First-principles data

| Compound | Space group | Functional | Remark | Result |
|---|---|---|---|---|
| CdZn₄S₂Te₃ | Cm, no. 8 | PET-OMat-S (machine-learned potential) | without LO-TO splitting | highest phonon wavenumber at q = 0 (without LO–TO splitting) 290 1/cm |
| Hf₃ZrNi₆ | Cm, no. 8 | PET-OMat-S (machine-learned potential) | - | B_0 157 GPa |